* Ag3PdCu2Sn2 (space group Amm2): DFT-r2SCAN volume per atom 16.8 Å^3/atom
* trigonal GaAl2N3 (space group P-3m1), -1% uniaxial strain along [11-20]: DFT-r2SCAN volume per atom 8.6 Å^3/atom